First-principles data

1. La2MgY in Fm-3m: hybrid DFT (HSE06) second-order elastic constant C44 35.05 GPa, Poisson's ratio ν_H in the Hill approximation 0.309
2. SrMg2AsBi in P3m1, on the lattice of CaMg2AsBi: DFT (PBEsol) (remark: doubtful) ε(0) 16.1
3. VY2AsO8 in I-4m2: DFT (PBEsol) calculated electronic band gap 3.46 eV
4. yttrium fluoroselenide (YSeF) in P-6m2: DFT-LDA calculated electronic band gap 1.23 eV
5. rock salt tantalum carbide in Fm-3m, ε_[111] = +3%, uniaxial: LAK D(E) averaged from about 0.2 eV below to about 0.2 eV above E_F 0.303 states/eV per atom, average Fermi velocity 9.940 10⁵ m/s, axial stress under uniaxial loading (tensile positive) 13.55 GPa
6. SrMg2Bi2 in P-3m1: PET-MAD-S 1.6 (machine-learned potential) volume per atom 32.4 Å^3/atom
7. In2ScYN4 in R-3m: HSE06+BSE refractive index at 589 nm including excitonic effects 2.921
8. PbMnTi in P63/mmc: MACE-MPA-0 (machine-learned potential) second-order elastic constant C44 37.79 GPa, Poisson's ratio ν_H in the Hill approximation 0.319, speed of sound (longitudinal, polycrystalline) 3.783 km s⁻¹, v_t (polycrystal) 1.951 km s⁻¹, Θ_D (elastic) 246.3 K
9. PbSnAg2Br6 in Cm, +1% (001) biaxial strain: DFT (r2SCAN) maximum first-shell Br–neighbour separation r_max 3.415 Å, ε_zz (z normal to the (001) plane) -1.026 %
10. TaRu3Ga2 in P4/mmm: hybrid DFT (HSE06) (remark: without LO-TO splitting) ω_max(Γ) 260 1/cm
11. ZrMoS4 in Pm: rVV10 D(E) averaged from about 0.2 eV below to about 0.2 eV above E_F 0.664 states/eV per atom, VRH shear modulus G 23.97 GPa, modulus of elasticity (Hill average) 62.05 GPa, Poisson's ratio ν_H in the Hill approximation 0.294
12. InVSbF6 in P3, -1% (0001) biaxial strain: LDA+U largest local magnetic moment (spin contribution) 2.614 μ_B